Simulation summary

a single Al adatom at a B step (with a triangular microfacet), with Ge in every second site of its edge, of Al(111) was studied in r2SCAN+rVV10 (remark: this method missed its lab check on metal adatoms; the added element's arrangement is assumed; one such structure, met by chance), where its adsorption energy from the isolated gas-phase atom, surface-incorporated or rearranged configuration equals -3.448 eV.
a lone Ti ad-atom on Au(111) was studied in r2SCAN+rVV10 (remark: this method missed its lab check on metal adatoms; probably depends on the cell's size; one such structure, met by chance), where its adsorption energy from the isolated gas-phase atom, surface-incorporated or rearranged configuration equals -4.524 eV.